Simulation summary

When the neutral helium interstitial (He_i) in Bi2SnLa [P4/mmm] (periodic cell with 32 atoms) is calculated with AM05, the D(E) averaged from about 0.4 eV below to about 0.4 eV above EF is 0.606 states/eV per atom.

When Bi2Te2Se(010) surface [P21/m] (film 10.8 angstroms in thickness) is calculated with HSE12s (remark: doubtful: it includes the strain energy of another functional's geometry), the surface energy is 0.2 J/m².

We ran MACE-MPA-0 (machine-learned potential) on a neutral yttrium vacancy (V_Y) in Cu3YO4 [Pm-3n] (32-site supercell, all Δμ = 0 relative to the elemental phases) and found that its ΔEf is 7.4 eV.

We ran r2SCAN+SOC on the neutral hydrogen interstitial (H_i) in Cu2AgPd3 [P4/mmm] (periodic cell with 24 atoms) and found that its D(E) averaged from about 0.4 eV below to about 0.4 eV above EF is 0.737 states/eV per atom.